DFT results

Task: estimate the r2SCAN meta-GGA result for a (110) slab of AlAu₂Zr [Fm-3m] (film 7.0 angstroms in thickness).
Answer: work function Φ 4.31 eV

Task: estimate the DFT-LDA result for the (110) surface of Ti8N3O2 [C2/m] (5.0 Å film).
Answer: work function Φ 3.11 eV

Task: estimate the r2SCAN meta-GGA result for Br on the Se site (next to 2 Hf and 1 Te) in a sheet of HfTeSe₄ (1 in every 24 substituted) (remark: doubtful).
Answer: work function Φ 4.54 eV

Task: estimate the DFT (PBEsol) result for a (010) slab of W₆NbTa [Imm2] (film 4.5 angstroms in thickness).
Answer: work function Φ 4.68 eV

Task: estimate the r2SCAN+SOC result for a (110) slab of CuY₅Te₄ [I4/m] (film 20.1 angstroms in thickness).
Answer: work function Φ 3.40 eV

Task: estimate the DFT (PBEsol) result for a (100)-oriented film of BiInS₂ (roughly 12 angstroms thick, using the ordered phase's crystallographic axes) (remark: doubtful).
Answer: work function Φ 4.55 eV

Q: What does r2SCAN+SOC give for a (001) slab of Sn₃Au₃K [Pmmn] (film 9.3 angstroms in thickness)?
A: The work function Φ is 4.36 eV.

Q: What does HSE06 hybrid DFT give for a (010) slab of Rh₃Mn₂Ge [Cmmm] (film 19.2 angstroms in thickness)?
A: The work function Φ is 4.55 eV.

Q: What does AM05 give for a (100) slab of Mo₇V₅ [C2/m] (film 19.4 angstroms in thickness)?
A: The work function Φ is 4.18 eV.

Task: estimate the TM result for a (101) slab of Ir₂RuW₃ [P4/mmm] (film 8.0 angstroms in thickness).
Answer: work function Φ 4.67 eV

Q: What does BEEF-vdW give for the (110) surface of TaRu2In [Fm-3m] (6.7 Å film)?
A: The work function Φ is 4.56 eV.

Q: What does HSE12 give for the (110) surface of Nb4Mo3Cr [P4/mmm] (4.5 Å film) (remark: doubtful)?
A: The work function Φ is 4.45 eV.